{"formula": "LuEu2Ge3", "sg": "Fddd, orthorhombic", "xc": "PBE+U", "calculated gap between occupied and unoccupied bands at the sampled k-points (may overestimate the band gap, reported as 0 below 0.1 eV) [eV]": 0.00}